Calculated properties

Calculations on TaNbN₂Cl₂ (space group Pmm2, no. 25) with r2SCAN+rVV10 yield an energy of formation of -1.4 eV/atom.

With HSE06+D3, we obtain for PS (space group C2/m) a theoretical band gap of 1.4 eV.

Calculations on RbLiZnSe₂ (space group P3m1, no. 156) with r2SCAN+rVV10 yield a difference 1/ε∞ − 1/ε0 behind the cooling of 0.0941.

With r2SCAN meta-GGA, we obtain for LaAgO₂ (space group P2₁/c, no. 14) a density-of-states mass of the electrons of 0.80 mₑ, an electron mass in the lightest direction of 0.70 mₑ, an electron mass in the heaviest direction of 1.03 mₑ, an electrons' distance to the next band at their edge of 1.83 eV, a density-of-states mass of the holes of 1.28 mₑ and a hole mass in the lightest direction of 0.77 mₑ.

With HSE06 hybrid DFT, we obtain for Sb₂BrClF₄ (space group Pm, no. 6) a theoretical least direct gap of 5.26 eV.

Calculations on 2H-LiNbSe₂ (space group P6₃/mmc, no. 194) with r2SCAN+rVV10 yield an energy of formation of -1.3 eV/atom.

Calculations on SrAl4 (space group I4/mmm) with r2SCAN meta-GGA yield a share of sunlight that a flat surface absorbs of 40 %, a plasmonic quality −ε1/ε2 at 555 nm of 0.00, a reflectance at 555 nm of 58 %, a transmittance of daylight through a film 10 nm thick of 13 %, a contrast of the reflectance between polarisations at 555 nm of 2 points and a ratio of the second-greatest to the greatest of the three principal plasma energies of 1.

Calculations on Y₂(CN₂)₃ (yttrium carbodiimide) (space group C2/m, no. 12) with HSE06 hybrid DFT yield a theoretical least direct gap of 3.79 eV.